Crystal & Space group & System & Method & Remark & Formation energy [eV] \\
\hline
CdHgSeTe & R3m & neutral Te on the Se site, 28-site supercell, all Δμ = 0 relative to the elemental phases & DFT-PBE & - & 0.14 \\
4H-Ge & P63/mmc & neutral vacancy (site 2 of 2), 32-site supercell, all Δμ = 0 relative to the elemental phases & DFT-PBEsol & doubtful: it includes the strain energy of another functional's geometry & 2.15 \\
Co2CaAs2 & I4/mmm & neutral As on the Co site, 25-site supercell, all Δμ = 0 relative to the elemental phases & DFT-PBEsol & - & 2.46 \\
Pt2Se3Te & - & neutral Te on the Se site (site 1 of 3) in a sheet, 24-site supercell, all Δμ = 0 relative to the elemental phases & DFT-PBE & - & 0.03 \\
SnGeSi2O8 & Cmm2 & neutral Ge-on-Si antisite (site 1 of 2), 24-atom cell, from the pure elements & DFT-PBEsol & doubtful & 2.94 \\
Sn2GeS2Se4 & - & neutral missing S atom (next to 2 Ge and 1 Sn) in a sheet, 27-site supercell, all Δμ = 0 relative to the elemental phases & DFT (LDA) & doubtful: it includes the strain energy of another functional's geometry & 0.89 \\
ZnHgSeTe & Pmm2 & neutral Se vacancy, under +0.5% of biaxial strain in the (100) plane ({100} on the underlying tetragonal axes), 32-atom cell, from the pure elements & DFT-PBE & - & 1.83 \\
Y2GeSiO7 & Cm & neutral Si on the Ge site, 55-site supercell, all Δμ = 0 relative to the elemental phases & DFT-PBE & doubtful: it includes the strain energy of another functional's geometry & -3.64 \\